| Crystal | Space group | Theory | Shear modulus [GPa] | Modulus of elasticity [GPa] |
|---|---|---|---|---|
| O8 P1 Ta1 Y2 | I-4m2 | DFT-r2SCAN | 48 | 129 |